Crystal & Case & Theory & Remark & Zn 1s BE shift (initial state only) vs. mean Zn BE of the defect-free film [eV] & Initial-state chemical shift of the Zn 1s XPS binding energy from the same atom's defect-free value [eV] \\
\hline
glassy InGaZnO$_{4}$ & Zn atom (bonded to 4 O; 2.69 Å from the defect) at interstitial H (charge +1; as a hydroxyl; nearest metals Ga at 2.3 Å, In at 2.6 Å, Ga at 2.6 Å, Zn at 2.7 Å and Ga at 2.9 Å) & DFT-r2SCAN & not checked against measurements; a learned potential made the glass; without the cell's charged background, about 0.2 eV higher per unit of positive charge; with the core hole its sign may differ & 0.07 & 0.15 \\